Calculated properties

r2SCAN+SOC gives the (101) surface of Mg2Pd [I4/mcm] (10.5 Å film) a computed bandgap energy of 0.00 eV.